Computed values

Within r2SCAN+rVV10, a Pca2_1 ZrO2 (111) slab in vacuum (5 cation layers) (polar axis c, at -1.5% biaxial strain, with 1 × (OH⁻ added on the positive face and H⁺ added on the negative face) per 44 Å² cell) (remark: not checked against measurements) is found to have a mean bond length of OH bound to 2 cations (at the polarization's negative face) of 2.20 Å and a mean Bader charge of OH bound to 2 cations (at the polarization's negative face) of -0.71 e.